First-principles data

S at the Ir(111)/TaN(0001) coincidence interface with N-terminated WC-type TaN, 1 solute per 1.02 nm², 16:13 surface unit cell match, twist angle 13.9°, TaN strain 2.7% and 2.7%
functional: r2SCAN
remark: not checked against measurements; an idealized interface, with no sites tried inside the TaN; the fracture surfaces are metastable; the host has moments that may be an artifact
free-surface segregation energy from a substitutional site in bulk Ir (negative if bound) (solute on the TaN fracture surface): -4.04 eV

Mo segregant at the Ti-terminated Ir(111)/TiN(111) coincidence interface, 1 solute per 1.02 nm², 16:13 surface unit cell match, twist angle 13.9°, TiN strain 0.8% and 0.8%
functional: r2SCAN
remark: not checked against measurements; an idealized interface, with no sites tried inside the TiN; the conductor would break within itself first
free-surface segregation energy from a substitutional site in bulk Ir (negative if bound) (solute on the TiN fracture surface): 3.25 eV

Nb at the Σ3 (112)[1-10] symmetric tilt grain boundary in fcc Ir, one solute atom per 0.72 nm²
functional: r2SCAN
remark: not checked against measurements
free-surface segregation energy from a substitutional site in bulk Ir (negative if bound) (solute left where the cleavage finds it): 0.13 eV